Calculated properties

formula, space group, method, result
monoclinic Na3MgVO5, C2/m, HSE06, calculated Eg (direct) 3.43 eV
rhombohedral PdTiF6, R-3, r2SCAN, total magnetic moment per atom 0.00 μ_B/atom